Simulation summary

The F_{O}-Si_{Zr} complex in baddeleyite (ZrO₂) (charge 0, spin 1/2, on the O site with 4 Zr at a mean 2.21 Å, about C1 symmetry, nucleus: O with 1 Si at 1.66 Å and 2 Zr at 2.13 to 2.22 Å, 1.66 Å from the atom with the most spin) was studied in HSE06 hybrid DFT (remark: this charge is never the stable one), where its isotropic hyperfine interaction with the oxygen-17 nucleus equals -62.0 MHz, its ¹⁷O anisotropic HFCC A_aniso (A∥ = A_iso + 2A_aniso) equals -8.70 MHz, its quadrupolar coupling constant χ of oxygen-17 equals -3.21 MHz, its EFG asymmetry (Vxx − Vyy)/Vzz equals 0.53, its net spin within the atom's Voronoi cell equals 0.053 electrons and its s-orbital spin population in the atom's PAW sphere equals 0.007 electrons.

In on Sn's site in rutile SnO2 (P42/mnm) (charge 0, spin 1/2, about Cs symmetry, nucleus: O with 2 Sn at 2.15 to 2.17 Å and 1 In at 2.29 Å, with the most spin) was studied in PBEsol on HSE06 geometries, where its isotropic hyperfine interaction with the oxygen-17 nucleus equals -15.1 MHz, its ¹⁷O anisotropic HFCC A_aniso (A∥ = A_iso + 2A_aniso) equals -58.7 MHz, its quadrupolar coupling constant χ of oxygen-17 equals -2.25 MHz and its net spin within the atom's Voronoi cell equals 0.413 electrons.

Within DD-PBE0 on HSE06 geometries, Al on Mg's site next to B on Mg's site in MgO (Fm-3m) (charge +1, spin 1/2, about Cs symmetry, nucleus: O with 6 Mg at 2.09 to 2.12 Å, 2.99 Å from the atom with the most spin) is found to have an isotropic hyperfine interaction with the oxygen-17 nucleus of -6.07 MHz, a ¹⁷O anisotropic HFCC A_aniso (A∥ = A_iso + 2A_aniso) of -0.35 MHz, a quadrupolar coupling constant χ of oxygen-17 of 0.46 MHz and a net spin within the atom's Voronoi cell of 0.002 electrons.

Within r2SCAN on HSE06 geometries, Os_{Al} in corundum (Al₂O₃) (charge -2, spin 1/2, about C1 symmetry, nucleus: O with 4 Al at 1.84 to 2.01 Å, 3.2 Å from the atom with the most spin) (remark: this charge is never the stable one; in a test radical the isotropic part was over 25% off the all-electron value) is found to have an isotropic hyperfine interaction with the oxygen-17 nucleus of -9.35 MHz and a ¹⁷O anisotropic HFCC A_aniso (A∥ = A_iso + 2A_aniso) of -0.87 MHz.

The C_{O}-Zr_{Hf} complex in HfO₂ (Pca2₁) (charge +1, spin 1/2, on the O site with 4 Hf at a mean 2.18 Å, about C1 symmetry, nucleus: O with 2 Hf at 2.03 to 2.08 Å and 1 Zr at 2.24 Å, 2.56 Å from the atom with the most spin) was studied in DD-PBE0 on HSE06 geometries (remark: the electron may be partly the host's own), where its isotropic hyperfine interaction with the oxygen-17 nucleus equals -19.5 MHz, its ¹⁷O anisotropic HFCC A_aniso (A∥ = A_iso + 2A_aniso) equals -6.43 MHz, its quadrupolar coupling constant χ of oxygen-17 equals 1.85 MHz and its net spin within the atom's Voronoi cell equals 0.043 electrons.

The Mg_{In}-N_{O} complex in c-In₂O₃ (charge +2, spin 1, on the In site with 6 O at a mean 2.19 Å, about C1 symmetry, nucleus: O with 4 In at 2.16 to 2.23 Å, 2.84 Å from the atom with the most spin) was studied in r2SCAN on HSE06 geometries (remark: in a test radical the isotropic part was over 25% off the all-electron value), where its isotropic hyperfine interaction with the oxygen-17 nucleus equals -4.99 MHz and its ¹⁷O anisotropic HFCC A_aniso (A∥ = A_iso + 2A_aniso) equals -2.08 MHz.

Within DD-PBE0 on HSE06 geometries, the Zr_{Si}-Oᵢ complex in alpha-quartz SiO₂ (charge +1, spin 1/2, about C1 symmetry, nucleus: O with 1 O at 1.31 Å and 1 Si at 1.71 Å, 1.31 Å from the atom with the most spin) is found to have an isotropic hyperfine interaction with the oxygen-17 nucleus of -44.7 MHz, a ¹⁷O anisotropic HFCC A_aniso (A∥ = A_iso + 2A_aniso) of -57.4 MHz, a quadrupolar coupling constant χ of oxygen-17 of -13.7 MHz and a net spin within the atom's Voronoi cell of 0.296 electrons.

Within PBEsol on HSE06 geometries, the Si_{Hf}-Hᵢ complex in HfSiO₄ (I4₁/amd) (charge 0, spin 1/2, about C1 symmetry, nucleus: O with 2 Si at 1.66 to 1.70 Å and 1 Hf at 2.35 Å, 1.7 Å from the atom with the most spin) (remark: this charge is never the stable one) is found to have an isotropic hyperfine interaction with the oxygen-17 nucleus of -63.9 MHz, a ¹⁷O anisotropic HFCC A_aniso (A∥ = A_iso + 2A_aniso) of -7.53 MHz, a quadrupolar coupling constant χ of oxygen-17 of -4.62 MHz and a net spin within the atom's Voronoi cell of 0.049 electrons.

The W_{Hf}-Y_{Zr} complex in HfZrO₄ (Pc) (polar orthorhombic phase, Hf and Zr in alternate (001) planes, charge -1, spin 1, about C1 symmetry, nucleus: O with 1 W at 2.05 Å, 1 Hf at 2.14 Å and 1 Zr at 2.16 Å, 2.05 Å from the atom with the most spin) was studied in PBEsol on HSE06 geometries, where its isotropic hyperfine interaction with the oxygen-17 nucleus equals 2.88 MHz, its ¹⁷O anisotropic HFCC A_aniso (A∥ = A_iso + 2A_aniso) equals 2.05 MHz, its quadrupolar coupling constant χ of oxygen-17 equals 2.49 MHz and its net spin within the atom's Voronoi cell equals 0.078 electrons.

Within HSE06 hybrid DFT, Bi_{Si} in sinoite (Si₂N₂O) (charge -2, spin 1/2, about C1 symmetry, nucleus: O with 1 Si at 1.60 Å and 1 Bi at 2.08 Å, 2.08 Å from the atom with the most spin) (remark: this charge is never the stable one) is found to have an isotropic hyperfine interaction with the oxygen-17 nucleus of 0.30 MHz, a ¹⁷O anisotropic HFCC A_aniso (A∥ = A_iso + 2A_aniso) of -5.85 MHz, a quadrupolar coupling constant χ of oxygen-17 of 4.00 MHz, an EFG asymmetry (Vxx − Vyy)/Vzz of 0.36, a net spin within the atom's Voronoi cell of 0.034 electrons and a Np↑ − Np↓ in the atom's PAW sphere of 0.015 electrons.

Al_{Ge} in α-quartz GeO₂ (charge 0, spin 1/2, about C1 symmetry, nucleus: O with 1 Al at 1.70 Å and 1 Ge at 1.71 Å, 2.77 Å from the atom with the most spin) was studied in PBEsol on HSE06 geometries (remark: HSE06, which gave the structure, may spread the hole too far), where its isotropic hyperfine interaction with the oxygen-17 nucleus equals -2.19 MHz, its ¹⁷O anisotropic HFCC A_aniso (A∥ = A_iso + 2A_aniso) equals -14.4 MHz, its quadrupolar coupling constant χ of oxygen-17 equals -5.36 MHz and its net spin within the atom's Voronoi cell equals 0.095 electrons.

N on O's site next to N on O's site in cubic Y2O3 (Ia-3) (charge -1, spin 1/2, about C2 symmetry, nucleus: O with 4 Y at 2.25 to 2.37 Å, 2.97 Å from the atom with the most spin, mean of 2 alike) was studied in PBEsol on HSE06 geometries (remark: this charge is never the stable one), where its isotropic hyperfine interaction with the oxygen-17 nucleus equals -0.87 MHz, its ¹⁷O anisotropic HFCC A_aniso (A∥ = A_iso + 2A_aniso) equals -1.64 MHz, its quadrupolar coupling constant χ of oxygen-17 equals -0.62 MHz and its net spin within the atom's Voronoi cell equals 0.010 electrons.

Within DD-PBE0 on HSE06 geometries, La on Zr's site next to interstitial H in ZrSiO4 (I41/amd) (charge -1, spin 1/2, about C1 symmetry, nucleus: O with 1 Si at 1.61 Å and 2 Zr at 2.18 to 2.21 Å, 2.21 Å from the atom with the most spin) (remark: this charge is never the stable one) is found to have an isotropic hyperfine interaction with the oxygen-17 nucleus of 5.39 MHz, a ¹⁷O anisotropic HFCC A_aniso (A∥ = A_iso + 2A_aniso) of -2.39 MHz, a quadrupolar coupling constant χ of oxygen-17 of -2.74 MHz and a net spin within the atom's Voronoi cell of 0.048 electrons.

Within DD-PBE0 on HSE06 geometries, Tc_{Ti} in rutile (TiO₂) (charge +2, spin 1/2, about C2 symmetry, nucleus: O with 1 Tc at 1.89 Å and 2 Ti at 2.04 to 2.07 Å, 1.89 Å from the atom with the most spin, mean of 4 alike) is found to have an isotropic hyperfine interaction with the oxygen-17 nucleus of 0.34 MHz, a ¹⁷O anisotropic HFCC A_aniso (A∥ = A_iso + 2A_aniso) of -10.9 MHz, a quadrupolar coupling constant χ of oxygen-17 of -2.37 MHz and a net spin within the atom's Voronoi cell of 0.051 electrons.

Co_{La} in hexagonal La₂O₃ (charge +3, spin 5/2, about Cs symmetry, nucleus: O with 1 Co at 1.83 Å and 3 La at 2.40 to 2.44 Å, 1.83 Å from the atom with the most spin) was studied in r2SCAN on HSE06 geometries (remark: a lower, rearranged state exists; in a test radical the isotropic part was over 25% off the all-electron value), where its isotropic hyperfine interaction with the oxygen-17 nucleus equals -16.6 MHz and its ¹⁷O anisotropic HFCC A_aniso (A∥ = A_iso + 2A_aniso) equals -4.26 MHz.

Within PBEsol on HSE06 geometries, the Ge_{Ga}-N_{O} complex in beta-Ga₂O₃ (C2/m) (charge +1, spin 1/2, on the Ga site with 4 O at a mean 1.84 Å and the O site with 3 Ga at a mean 1.87 Å, about C1 symmetry, nucleus: O with 3 Ga at 1.84 to 1.94 Å, 2.93 Å from the atom with the most spin) is found to have an isotropic hyperfine interaction with the oxygen-17 nucleus of -2.78 MHz, a ¹⁷O anisotropic HFCC A_aniso (A∥ = A_iso + 2A_aniso) of -7.65 MHz, a quadrupolar coupling constant χ of oxygen-17 of 5.78 MHz and a net spin within the atom's Voronoi cell of 0.046 electrons.

Within PBEsol on HSE06 geometries, Rh_{Zn} in ZnO (charge +2, spin 1/2, about Cs symmetry, nucleus: O with 4 Zn at 1.94 to 1.98 Å, 4.95 Å from the atom with the most spin, mean of 2 alike) is found to have an isotropic hyperfine interaction with the oxygen-17 nucleus of -3.91 MHz, a ¹⁷O anisotropic HFCC A_aniso (A∥ = A_iso + 2A_aniso) of -1.91 MHz, a quadrupolar coupling constant χ of oxygen-17 of -0.46 MHz and a net spin within the atom's Voronoi cell of 0.011 electrons.